Crystal	Method	Adatom–Mg bond length (shortest) at the lowest-barrier diffusion transition state [angstrom]	Perpendicular height at the transition state for the most favourable hop, referenced to the clean surface's highest atom [angstrom]	Magnitude of the adatom's Hirshfeld magnetic moment (spin only) at the easiest hop's transition state [μB]
a single In adatom on Mg(0001)	r²SCAN+rVV10	3.03	2.38	0.00